DFT results

corundum (Al2O3), Hg-on-Al substitution, charge +2, spin 1/2, about C1 symmetry, nucleus: Al with 6 O at 1.84 to 1.99 Å, 1.87 Å from the atom with the most spin / PBEsol on HSE06 geometries / quadrupole coupling eQVzz/h of ²⁷Al: -1.74 MHz / net spin on the atom (in its Voronoi cell): 0.000 electrons